First-principles data

trigonal NbSSe (P-3m1, no. 164), (4+4) SL | GFN1-xTB (tight binding) (remark: doubtful: it relaxed to a cell whose proportions differ from the given one's by over 8%) | volume: 16.3 Å³/atom
trigonal AuCuNi4 (P-3m1, no. 164), (1+1) SL | EAM (force field) | shear modulus (Hill average): 46.18 GPa | Young's modulus (Hill average): 124.5 GPa | elastic constant C11: 206.4 GPa | elastic constant C12: 103.0 GPa | elastic constant C13: 90.07 GPa | elastic constant C33: 247.0 GPa